Simulation summary

r²SCAN+rVV10 run on KLuS2 (10-14)/Si (100) stack, coincidence cell 3 finished: minimum atom–atom distance between film and substrate = 2.24 angstrom, dipole potential step across the interface = -1.35 eV